DFT results

Q: What does WC give for Mn₂Ir₃Zn (P4/mmm) (remark: not the ground state)?
A: The net moment is 0.25 μB per atom.

Task: estimate the DFT-LDA result for Sr₈Ir₄CoPt₃ (R3m).
Answer: net moment 0.12 μB per atom